DFT results

| compound | symmetry | case | functional | remark | result |
|---|---|---|---|---|---|
| K₂MgZnSTe₂ | Cm, monoclinic | same cell size and shape as K₂ZnCdSTe₂ | DFT (r2SCAN) | - | mean nearest-neighbour distance 2.691 Å; Mg-site bond distance averaged over the first neighbor shell 2.391 Å |
| CsZn4BiAs2 | P4/mmm | at 0.5 GPa | DFT-PBEsol | - | softest optical mode frequency at q = 0 (negative if unstable) -37.96 1/cm |
| BaLaTe2 | P4/mmm | - | DFT-PBEsol | - | calculated energy band gap 0.0 eV |
| RuNi | R3̄m, rhombohedral | - | optB86b-vdW | - | calculated energy band gap 0.0 eV |
| GaAl₅P₆ | P4̄m2, tetragonal | P = 1 GPa | PET-OMat-S (machine-learned potential) | - | mean phonon thermal conductivity κ_ph at a temperature of 300 K 44.83 W/(m K); κ_ph(300 K) perpendicular to the c axis 50.91 W/(m K); κ_L along the c axis at 300 K 32.67 W/(m K); average lattice thermal conductivity of the isotopically pure crystal at 300 K 45.40 W/(m K) |
| TiRuZnSn | I4̄m2, tetragonal | - | PET-OMAD-S (machine-learned potential) | - | G_VRH 29.37 GPa; Hill-averaged Young's modulus 82.83 GPa; elastic tensor component C11 183.0 GPa; elastic tensor component C12 134.8 GPa; elastic tensor component C13 140.7 GPa; elastic tensor component C33 181.0 GPa |
| Na2YScSe4 | P2/m | - | DFT (r2SCAN) | doubtful | m_e* 0.66 m0 |
| AgTl₂TaO₄ | Cm, monoclinic | same cell size and shape as KTl₂TaO₄ | hybrid DFT (HSE06) | without LO-TO splitting | top zone-centre optical mode 830 1/cm |
| BaCa₅Si₂O₂ | Imm2, orthorhombic | - | DFT-PBEsol | - | calculated energy band gap 0.0 eV |
| CaYS2 | P4/mmm | - | TM | - | volume 22 Å³/atom |
| Au₃VSe₄ | P4̄3m, cubic | (110) biaxial strain, ε = +0.75% | DSH | - | calculated energy band gap 1.5 eV |
| Y₂PdAg | P4/mmm, tetragonal | (110) biaxial strain, ε = +1% | optB88-vdW | doubtful | average band velocity magnitude at E_F 4.579 10⁵ m/s |